Computed values

r2SCAN+rVV10 gives a gain peak (mostly the O-H stretch of hydrogen-bonded OH bonded to Si; the higher in wavenumber of 2 such) in the infrared difference spectrum (after less before, reacting groups only, field normal to the surface, 20 cm-1 line width) of the step O-SiHCl2* + H2O → O-SiHCl(OH)* + HCl (earlier: SiHCl3 binds at O-H and loses Cl as HCl) on amorphous SiO2 with 4.1 OH/nm² (slab model with a cell area of 1.5 nm²) (remark: such values missed their lab check in r2SCAN+rVV10; one small patch, and a learned potential made the glass; the product may have lower forms) a harmonic frequency of 3475 cm-1. DFT-PBEsol predicts that the band of the antisymmetric deformation of GeH3 bonded to Ge (2 modes per cell) at the reacting site after the step GeH4(g) → GeH3* + H* (at the two atoms of one dimer (bare Ge and bare Ge)) on H/Si(001)-(2×1) (fully covered apart from the reacting sites) (slab model with a cell area of 2.4 nm²) (remark: the product may have lower forms) has a harmonic band position averaged over modes with intensities as weights of 841 cm-1.